DFT results

* PtCOI2 (C2/c): r2SCAN+D4 magnetic moment per atom 0.00 μB/atom
* radium actinium oxide Ra3Ac2O6 (P-3m1): r2SCAN formation energy from the elements -3.01 eV per atom
* Ca2YSbO6 (R-3): HSE06 atomic volume 13.3 Å³ per atom
* aluminum hafnium sulfide Al2HfS4 (P3m1): r2SCAN+rVV10 formation energy from the elements -1.35 eV per atom